Computed values

When ZrTiZn4 (F-43m) is calculated with r2SCAN meta-GGA, the shear modulus is 73.2 GPa, the Young's modulus of elasticity is 181 GPa, the Poisson's coefficient ν is 0.24, the theoretical density is 7.07 g/cm^3, the bulk modulus of elasticity is 116 GPa and the elastic anisotropy index Aᵁ is 0.01. We ran r2SCAN meta-GGA on Ba3Zn4Al4 (I-43m) and found that its shear modulus is 27.6 GPa, its Young's modulus of elasticity is 68.2 GPa, its Poisson's coefficient ν is 0.23, its theoretical density is 4.68 g/cm^3, its bulk modulus of elasticity is 42.6 GPa and its elastic anisotropy index Aᵁ is 0.56. When Pt5AlSb (P4/mmm) is calculated with r2SCAN meta-GGA, the shear modulus is 75.1 GPa, the Young's modulus of elasticity is 201 GPa, the Poisson's coefficient ν is 0.34, the theoretical density is 16 g/cm^3, the bulk modulus of elasticity is 204 GPa and the elastic anisotropy index Aᵁ is 0.41. We ran r2SCAN meta-GGA on La3Ni2Cu4 (C2/m) and found that its shear modulus is 12.1 GPa, its Young's modulus of elasticity is 34.6 GPa, its Poisson's coefficient ν is 0.43, its theoretical density is 7.25 g/cm^3, its bulk modulus of elasticity is 74.8 GPa and its elastic anisotropy index Aᵁ is 1.6. We ran r2SCAN meta-GGA on ZrTi3Co4 (P4/mmm) and found that its shear modulus is 77.7 GPa, its Young's modulus of elasticity is 199 GPa, its Poisson's coefficient ν is 0.28, its theoretical density is 6.90 g/cm^3, its bulk modulus of elasticity is 150 GPa and its elastic anisotropy index Aᵁ is 0.01. We ran r2SCAN meta-GGA on La4Zn2InAl (R-3m) and found that its shear modulus is 24.0 GPa, its Young's modulus of elasticity is 61.9 GPa, its Poisson's coefficient ν is 0.29, its theoretical density is 6.09 g/cm^3, its bulk modulus of elasticity is 48.5 GPa and its elastic anisotropy index Aᵁ is 0.98. When Ba3Te2F2 (C2/m) is calculated with r2SCAN+rVV10, the shear modulus is 17.2 GPa, the Young's modulus of elasticity is 45.0 GPa, the Poisson's coefficient ν is 0.31, the theoretical density is 5.38 g/cm^3, the bulk modulus of elasticity is 38.1 GPa and the elastic anisotropy index Aᵁ is 1.7. When BaHf2F10 (C2/c) is calculated with r2SCAN meta-GGA, the shear modulus is 17.4 GPa, the Young's modulus of elasticity is 45.7 GPa, the Poisson's coefficient ν is 0.32, the theoretical density is 5.75 g/cm^3, the bulk modulus of elasticity is 40.2 GPa and the elastic anisotropy index Aᵁ is 3.1. We ran r2SCAN meta-GGA on Ag3In(AsO4)2 (C2/m) and found that its shear modulus is 18.7 GPa, its Young's modulus of elasticity is 52.7 GPa, its Poisson's coefficient ν is 0.41, its theoretical density is 6.31 g/cm^3, its bulk modulus of elasticity is 96.4 GPa and its elastic anisotropy index Aᵁ is 3.8. When C12H22Co5O14 (P-1) is calculated with r2SCAN+rVV10, the shear modulus is 13.0 GPa, the Young's modulus of elasticity is 34.1 GPa, the Poisson's coefficient ν is 0.31, the theoretical density is 2.44 g/cm^3, the bulk modulus of elasticity is 8.0 GPa and the elastic anisotropy index Aᵁ is 47. We ran r2SCAN+rVV10 on CaAuBi (F-43m) and found that its shear modulus is 28.9 GPa, its Young's modulus of elasticity is 74.9 GPa, its Poisson's coefficient ν is 0.30, its theoretical density is 9.15 g/cm^3, its bulk modulus of elasticity is 61.1 GPa and its elastic anisotropy index Aᵁ is 0.05. When BaCuZn2F8 (P-1) is calculated with r2SCAN meta-GGA, the shear modulus is 19.5 GPa, the Young's modulus of elasticity is 50.8 GPa, the Poisson's coefficient ν is 0.30, the theoretical density is 4.60 g/cm^3, the bulk modulus of elasticity is 38.2 GPa and the elastic anisotropy index Aᵁ is 1.4.